How well do first-principles methods describe NaClO2 (C2/c)?

Density. Calculations give 2.3 g/cm³ with PBE, 2.64 g/cm³ with r2SCAN+rVV10, 2.55 g/cm³ with r²SCAN, 2.411 g/cm³ with HSE06 and 2.496 g/cm³ with PBEsol. In the lab it is 2.468 g/cm³.

Formation energy. Calculations give -0.613 eV/atom with HSE06, -0.719 eV/atom with SevenNet-0 (machine-learned potential), -0.786 eV/atom with r2SCAN+rVV10, -0.995 eV/atom with PBEsol+D3, -0.836 eV/atom with MACE-MPA-0 (machine-learned potential), -0.644 eV/atom with PBE, -0.783 eV/atom with PBEsol+D3(BJ), -0.714 eV/atom with PBEsol and -0.725 eV/atom with r²SCAN. In the lab it is -307 kJ/mol, or -0.795 eV/atom (formation enthalpy, 298.15 K), -72.65 kcal/mol, or -0.7876 eV/atom (formation enthalpy, 298 K) and -303.7 kJ/mol, or -0.7869 eV/atom (formation enthalpy, single crystal).